CoCu2 in I4/mmm, No. 139 by WC -> density of states N(E) averaged over approximately E_F ± 0.2 eV 0.829 states/eV per atom, mean Fermi velocity ⟨v_F⟩ 3.517 10⁵ m/s, spin polarization ratio near the Fermi energy -61.38 %, maximum local spin moment 1.663 μB
InLaS2 in R-3m, No. 166 by OFR2 -> density of states N(E) averaged over approximately E_F ± 0.2 eV 0.411 states/eV per atom, mean Fermi velocity ⟨v_F⟩ 5.030 10⁵ m/s